First-principles data

transition-state theory on r2SCAN+rVV10 run on α-quartz SiO2(0001) slab terminated with 9.7 fluorine atoms per nm², etch step (*O)2SiF2 + HF(g) + HF(g) → (*O)SiF3 + *OH + HF(g) (HF breaking the Si-O back bond, with a second HF as the proton's relay), periodic slab with a lateral area of 1.44 nm² (remark: this method missed its lab check on barriers) finished: common logarithm of the rate coefficient in s⁻¹ for crossing the barrier from the adsorbed state at 25 °C = -2.8, common logarithm of the rate coefficient in s⁻¹ for crossing the barrier from the adsorbed state at 250 °C = 2.6, common logarithm of the rate coefficient in s⁻¹ for crossing the barrier from the adsorbed state at 600 °C = 5.4
transition-state theory on HSE06-D3(BJ)//r2SCAN+rVV10 run on Si(001)-(2×1):H surface, apart from the reacting sites, reaction Si3H8(g) → SiH(SiH3)2* + H* (dissociative adsorption) at neighbouring atoms of two dimers in one row (bare Si and bare Si), 2.36 nm² slab cell (remark: r2SCAN+rVV10 missed its lab check on barriers; the saddle may be that of another motion) finished: log10 of the rate coefficient in s⁻¹ for crossing the barrier out of the adsorbed state at 1000 °C = 12.1
transition-state theory on ωB97M-V//r2SCAN+rVV10 run on H-covered Si0.5Ge0.5(001)-2×1, coherently strained to Si (−2.0% in-plane strain), reaction Ge2H6(g) + H* → GeH3* + GeH4(g) (exchange with a surface group; the molecule's Ge atom gives one of its own H atoms to the leaving group, and takes the surface's) at a surface Si atom, 2.36 nm² slab cell (remark: not checked against measurements; a lower path may exist; one random arrangement of the alloy) finished: log10 of the rate coefficient in s⁻¹ for crossing the barrier out of the adsorbed state at 800 °C = 4.5, log10 of the rate coefficient in s⁻¹ for crossing the barrier out of the adsorbed state at 1000 °C = 5.9